Computed values

At the TASK level, As-for-Ga substitution near the interface of Al₂O₃ with As-terminated In₀.₅Ga₀.₅As(001) (in In₀.₅Ga₀.₅As, 5.4 Å off interface 2, lower face (001) of In₀.₅Ga₀.₅As terminated by As against Al₂O₃, bonded to 4 As) (remark: one site in one model; shallow levels aren't counted) shows a stable charge with the Fermi level at the VBM of In0.5Ga0.5As of 1 e and a stable charge with the Fermi level at the CBM of In0.5Ga0.5As of 0.00 e. According to TASK, an As vacancy in the interfacial region of pseudomorphic In₀.₅Al₀.₅As on In₀.₅Ga₀.₅As(001) (at a depth of 9.5 Å in the In₀.₅Ga₀.₅As from interface 2, with 2 Ga + 2 In as nearest neighbors) (remark: one site in one model; shallow levels aren't counted) has a stable charge with the Fermi level at the VBM of In0.5Ga0.5As of 1 e and a stable charge with the Fermi level at the CBM of In0.5Ga0.5As of -1 e. At the TASK level, an As vacancy near the interface of pseudomorphic In0.5Ga0.5As on InP(001) (9.6 Å into the In0.5Ga0.5As from interface 2, at a site bonded to 2 Ga + 2 In) (remark: one site in one model; shallow levels aren't counted) shows a stable charge with the Fermi level at the VBM of In0.5Ga0.5As of 1 e and a stable charge with the Fermi level at the CBM of In0.5Ga0.5As of -1 e.